Simulation summary

PBE0-D3(BJ)//ωB97X-D3(BJ) predicts that the gas-phase abstraction Ru(C2H5)Cp(CO)2 + Cl → Ru(CH3CH)Cp(CO)2 + HCl (remark: the same calculation in ωB97M-V missed its lab check on transition metals' reaction enthalpies) has a ΔH_rxn at 298 K of -34.6 kJ/mol. r2SCAN-D4//ωB97X-D3(BJ) predicts that the gas-phase ligand exchange ScBr3 + SiCl4 → ScBr2Cl + SiBrCl3 (remark: not checked against measurements) has a ΔH_rxn at 298 K of 8.3 kJ/mol.